Task: estimate the B1WC result for a neutral phosphorus-on-gallium antisite in Al3 As2 Ga1 P2 [Amm2, #38] (32-atom cell).
Answer: calculated largest spacing between adjacent energy levels near the Fermi level 0.489 eV and calculated occupied-unoccupied gap 0.000 eV

Q: What does r2SCAN+SOC give for the (11-20) surface of PtAu3 [P-6m2] (8.4 Å film) (remark: doubtful: it includes the strain energy of another functional's geometry)?
A: The surface formation energy is 1.3 J m-2.

Q: What does r2SCAN+D3(BJ) give for chlorine on the sulfur site (next to 2 Sn and 1 Ti) in S8 Sn2 Ti1 Zr1 [P2/m, #10] (1 in 16)?
A: The cell length a is 6.349 angstrom, the cell parameter along the b axis is 3.610 angstrom, the c-axis lattice parameter is 11.72 angstrom, the doped-site bond distance d_avg, averaged over the 3 nearest neighbours is 2.677 angstrom and the volume change per atom is 0.962 %.

Q: What does r2SCAN meta-GGA give for ruthenium on the iridium site in Ir1 Ni2 Zn4 [I4/mmm, #139] (1 in 4)?
A: The cell length a is 5.696 angstrom, the c-axis lattice parameter is 5.953 angstrom, the doped-site bond distance d_avg, averaged over the 12 nearest neighbours is 2.612 angstrom and the volume change per atom is -0.327 %.

Task: estimate the HSE06 hybrid DFT result for C1 V3 Zr3 [Fd-3m, #227].
Answer: density of states within about 0.4 eV of the Fermi energy 0.982 states/eV per atom

Task: estimate the r2SCAN meta-GGA result for Ti5Nb3C4 [Cm].
Answer: cell length a 10.61 angstrom, cell parameter along the b axis 6.105 angstrom and c-axis lattice parameter 6.119 angstrom

Q: What does r2SCAN meta-GGA give for Bi1 Cl6 Cu1 Tl1 [C2, #5]?
A: The average volume per atom is 31 Å^3/atom.

Q: What does GAM give for a nanosheet of In1 Si1 Te3 [P-31m, #162] (3 layers)?
A: The hole effective mass mh* harmonically averaged over directions is 0.327 mₑ.